When HCOOH adsorbed on Rh(111) precovered with 1.9 (MeCp) per nm² (1.57 nm² cell) is calculated with rev-vdW-DF2 (remark: this method missed its lab check on clean surfaces; an adsorbed state may be short-lived; the clean surface's cell may differ in width), the ΔΔE_ads vs. clean surface (positive = weaker binding) is 0.11 eV.
We ran optB88-vdW//rev-vdW-DF2 on AlH(CH3)2 adsorbed on Al-terminated θ-CuAl2(001) precovered with 2.2 dmap per nm² (1.83 nm² cell, dmap: 1-dimethylamino-2-propoxide) (remark: the same calculation in rev-vdW-DF2 missed its lab check on clean surfaces; the layer rearranges into a higher form than its reference, and a lower one may exist; the clean surface's cell may differ in width; it binds differently on the clean surface) and found that its ΔΔE_ads vs. clean surface (positive = weaker binding) is 0.05 eV.
We ran RPBE//rev-vdW-DF2 on NH2 adsorbed on Ru(10-15) precovered with 1.2 dmpd per nm² (1.69 nm² cell, dmpd: 2,4-dimethylpentadienyl) (remark: the same calculation in rev-vdW-DF2 missed its lab check on clean surfaces; the clean surface's cell may differ in width) and found that its ΔΔE_ads vs. clean surface (positive = weaker binding) is 0.17 eV.
When CH2 on acac-precovered Ir(111) (3.1 acac/nm²) (1.61 nm² cell, acac: acetylacetonate) is calculated with RPBE//rev-vdW-DF2 (remark: the same calculation in rev-vdW-DF2 missed its lab check on clean surfaces; the layer rearranges into a lower form than its reference; an adsorbed state may be short-lived; the layer has a lower arrangement that the search missed; the search may have missed a lower arrangement of the layer; the clean surface's cell may differ in width), the ΔΔE_ads vs. clean surface (positive = weaker binding) is 0.62 eV.
When SiH3SiH2 adsorbed on Si-terminated TaSi2(10-12) precovered with 9.2 Cl per nm² (1.53 nm² cell) is calculated with r2SCAN+rVV10//rev-vdW-DF2 (remark: the same calculation in rev-vdW-DF2 missed its lab check on clean surfaces; the surface itself rearranges; the layer rearranges into a higher form than its reference, and a lower one may exist; the layer has a lower arrangement that the search missed; may include a further rebuilding of the surface; the layer is metastable; the clean surface was searched harder than the layer), the ΔΔE_ads vs. clean surface (positive = weaker binding) is 2.19 eV.
We ran rev-vdW-DF2 on CH2CH2I adsorbed on Mo(110) precovered with 5.3 I per nm² (1.12 nm² cell) (remark: this method missed its lab check on clean surfaces; the layer rearranges into a higher form than its reference, and a lower one may exist; an adsorbed state may be short-lived) and found that its ΔΔE_ads vs. clean surface (positive = weaker binding) is 0.63 eV.
When Ru(CO)4 adsorbed on Ru/Si-terminated CsCl-type RuSi(110) precovered with 6.2 CH3 per nm² (0.97 nm² of surface per periodic cell) is calculated with r2SCAN+rVV10//rev-vdW-DF2 (remark: the same calculation in rev-vdW-DF2 missed its lab check on clean surfaces; the surface itself rearranges; an adsorbed state may be short-lived; it may split as it lands), the ΔΔE_ads vs. clean surface (positive = weaker binding) is 0.57 eV.
We ran RPBE//rev-vdW-DF2 on Al(C2H5)3 adsorbed on Al/Ni-terminated NiAl(110) precovered with 1.2 iPr-dad per nm² (1.64 nm² cell, iPr-dad: 1,4-diisopropyl-1,4-diazabutadiene) (remark: the same calculation in rev-vdW-DF2 missed its lab check on clean surfaces; the clean surface's cell may differ in width) and found that its ΔΔE_ads vs. clean surface (positive = weaker binding) is 0.98 eV.
We ran RPBE//rev-vdW-DF2 on SiH3CH3 adsorbed on Co/Si-terminated CoSi(100) precovered with 1.9 (EtCp) per nm² (1.56 nm² cell) (remark: the same calculation in rev-vdW-DF2 missed its lab check on clean surfaces; it may split as it lands; the clean surface's cell may differ in width) and found that its ΔΔE_ads vs. clean surface (positive = weaker binding) is 0.27 eV.
When CO2 on Al-terminated RuAl(100) with a preadsorbed CO density of 11.2 × 10¹⁴ cm⁻² (1.07 nm² of surface per periodic cell) is calculated with rev-vdW-DF2 (remark: this method missed its lab check on clean surfaces; an adsorbed state may be short-lived; it binds differently on the clean surface), the ΔΔE_ads vs. clean surface (positive = weaker binding) is 1.55 eV.
When RhF6 adsorbed on the (110) face of RhAl terminated by both aluminum and rhodium and already bearing 15.8 rhodium adatoms per square nanometer (1.01 nm² of surface per periodic cell) is calculated with RPBE//rev-vdW-DF2 (remark: the same calculation in rev-vdW-DF2 missed its lab check on clean surfaces; the surface itself rearranges; the program warned about an electronic state; an adsorbed state may be short-lived; it may split as it lands; the clean surface was searched harder than the layer), the ΔΔE_ads vs. clean surface (positive = weaker binding) is 1.16 eV.
We ran r2SCAN+rVV10//rev-vdW-DF2 on a SiHI2 adsorbate on Si-terminated NbSi2(10-12) bearing 9.1 Cl atoms nm⁻² (1.53 nm² of surface per periodic cell) (remark: the same calculation in rev-vdW-DF2 missed its lab check on clean surfaces; the surface itself rearranges; the layer rearranges into a higher form than its reference, and a lower one may exist; an adsorbed state may be short-lived; the layer has a lower arrangement that the search missed; the search may have missed a lower arrangement of the layer; may include a further rebuilding of the surface) and found that its ΔΔE_ads vs. clean surface (positive = weaker binding) is 1.16 eV.
When WCl6 on silicon-terminated tetragonal WSi2(112) with a pre-existing CH3 coverage of 4.8 per nm² (1.24 nm² of surface per periodic cell) is calculated with rev-vdW-DF2 (remark: this method missed its lab check on clean surfaces; includes a transfer of charge that depends on the cell, and is probably overstated; an adsorbed state may be short-lived; it binds differently on the clean surface), the ΔΔE_ads vs. clean surface (positive = weaker binding) is 1.32 eV.
We ran r2SCAN+rVV10//rev-vdW-DF2 on a SiH2I2 adsorbate on Si-terminated Mo3Si(110) bearing 5.9 I atoms nm⁻² (1.35 nm² of surface per periodic cell) (remark: the same calculation in rev-vdW-DF2 missed its lab check on clean surfaces; an adsorbed state may be short-lived; it may split as it lands; it binds differently on the clean surface) and found that its ΔΔE_ads vs. clean surface (positive = weaker binding) is 1.53 eV.
We ran r2SCAN+rVV10//rev-vdW-DF2 on atomic Cl adsorbed on Si-terminated CoSi2(111) precovered with 4.0 (Cp) per nm² (1.49 nm² of surface per periodic cell) (remark: the same calculation in rev-vdW-DF2 missed its lab check on clean surfaces; the surface itself rearranges; the layer rearranges into a lower form than its reference; the clean surface's cell may differ in width) and found that its ΔΔE_ads vs. clean surface (positive = weaker binding) is -0.10 eV.
We ran RPBE//rev-vdW-DF2 on SiHCl2 adsorbed on Ni/Si-terminated NiSi(111) precovered with 1.9 Me-amd per nm² (1.54 nm² cell, Me-amd: N,N'-dimethylacetamidinate) (remark: the same calculation in rev-vdW-DF2 missed its lab check on clean surfaces; the layer rearranges into a higher form than its reference, and a lower one may exist; the search may have missed a lower arrangement of the layer; the clean surface's cell may differ in width) and found that its ΔΔE_ads vs. clean surface (positive = weaker binding) is -0.34 eV.
When TiCl4 on Al-terminated Al3Ti(110) with a preadsorbed C2H5 density of 5.7 × 10¹⁴ cm⁻² (1.4 nm² of surface per periodic cell) is calculated with optB88-vdW//rev-vdW-DF2 (remark: the same calculation in rev-vdW-DF2 missed its lab check on clean surfaces; it binds differently on the clean surface), the ΔΔE_ads vs. clean surface (positive = weaker binding) is 1.85 eV.
We ran r2SCAN+rVV10//rev-vdW-DF2 on SiHCl3 adsorbed on Ni-terminated δ-Ni2Si(100) (axes b < a < c) precovered with 13.4 Si per nm² (1.05 nm² cell) (remark: the same calculation in rev-vdW-DF2 missed its lab check on clean surfaces; an adsorbed state may be short-lived; it may split as it lands; it binds differently on the clean surface) and found that its ΔΔE_ads vs. clean surface (positive = weaker binding) is 1.33 eV.
We ran r2SCAN+rVV10//rev-vdW-DF2 on SiH3Cl adsorbed on Si-terminated MnP-type RhSi(011) (axes b < a < c) precovered with 4.4 CH2CHCH2 per nm² (1.58 nm² of surface per periodic cell) (remark: the same calculation in rev-vdW-DF2 missed its lab check on clean surfaces; an adsorbed state may be short-lived; it binds differently on the clean surface) and found that its ΔΔE_ads vs. clean surface (positive = weaker binding) is 0.34 eV.